DFT results

| crystal | system | theory | remark | carbon–hydrogen bond length [Å] | carbon–nitrogen bond length [Å] | carbon–carbon bond length [Å] | Δz above the uppermost heavy atom of the adsorbate-free surface [Å] |
|---|---|---|---|---|---|---|---|
| OH-terminated amorphous SiO2 (4.1 OH nm⁻²) | C atom (in C7H18NSi, which has no bond to the surface; bonded to 2 H, N and C; one of 2 alike) of reacted trimethyl(pyrrolidino)silane (turned into C7H18NSi (with H from the slab, with no bond to the surface)), at a coverage of 0.69/nm² | r2SCAN+rVV10 | one small patch, and a learned potential made the glass; the surface is metastable, as it has a lower form; other products may be lower | 1.09 | 1.50 | 1.52 | 0.7 |